First-principles data

With HSE06, we obtain for Ir3Y2Zn [R-3m, #166] an electronic density of states near the Fermi level (within about 0.4 eV) of 0.513 states/eV per atom. Calculations on H incorporated on the O sublattice (H(O)) (next to 2 Ta) in Ba3O9ScTa2 [P-3m1, #164] (1 in every 18 substituted) with vdW-DF2 yield an electronic density of states near the Fermi level (within about 0.4 eV) of 0.315 states/eV per atom. With PBEsol, we obtain for AgAs8Au3In4 [P-1, #2] an electronic density of states near the Fermi level (within about 0.4 eV) of 0.255 states/eV per atom and a mixing enthalpy with respect to C2/m InAuAs2 and C2/m InAgAs2 of -0.921 meV per atom. Calculations on CoNbRu5Ta [P4/mmm, #123] with PBEsol yield an electronic density of states near the Fermi level (within about 0.4 eV) of 1.104 states/eV per atom. Calculations on AuCuPd6Sn4 [P-3m1, #164] with HSEsol yield an electronic density of states near the Fermi level (within about 0.4 eV) of 0.262 states/eV per atom. Calculations on Hf incorporated on the Sc sublattice (Hf(Sc)) (14-fold site) in AgMg4Sc3 [P4/mmm, #123] (1 in every 12 substituted) with WC yield an electronic density of states near the Fermi level (within about 0.4 eV) of 0.853 states/eV per atom. Calculations on O substituting for N (site 8 of 8) in Hf2Zr5TaN8 [P1] (1 in 16) with PBEsol yield an electronic density of states near the Fermi level (within about 0.4 eV) of 0.285 states/eV per atom. With HSE06, we obtain for GaNb4Sb2 [I4/mcm, #140] an electronic density of states near the Fermi level (within about 0.4 eV) of 0.311 states/eV per atom. Calculations on HfN6NbTi4 [Pm, #6] with HSE03 yield an electronic density of states near the Fermi level (within about 0.4 eV) of 0.327 states/eV per atom. With BEEF-vdW, we obtain for L10 RhV an electronic density of states near the Fermi level (within about 0.4 eV) of 1.125 states/eV per atom. Calculations on Au incorporated on the Pd sublattice (Au(Pd)) in GeNiPd [P4/nmm, #129] (25% Au doping) with HSE12s yield an electronic density of states near the Fermi level (within about 0.4 eV) of 0.306 states/eV per atom. With r2SCAN, we obtain for CuRu2Zn9 [P4/mmm, #123] an electronic density of states near the Fermi level (within about 0.4 eV) of 0.387 states/eV per atom. Calculations on a neutral La vacancy (next to 8 La and 4 Mg) in MgLa2Y [P4mm] (32-atom cell) with LDA yield an electronic density of states near the Fermi level (within about 0.4 eV) of 1.220 states/eV per atom. With BEEF-vdW, we obtain for AlCHf3N [P-3m1, #164] an electronic density of states near the Fermi level (within about 0.4 eV) of 0.345 states/eV per atom. Calculations on a neutral La vacancy (next to 4 Ag, 8 La and 1 Sr) in SrLa2Ag [P4mm] (32-atom cell) with HSE06 yield an electronic density of states near the Fermi level (within about 0.4 eV) of 0.938 states/eV per atom. With r2SCAN+SOC, we obtain for Al8CaCu4 [C2/m, #12] an electronic density of states near the Fermi level (within about 0.4 eV) of 0.219 states/eV per atom.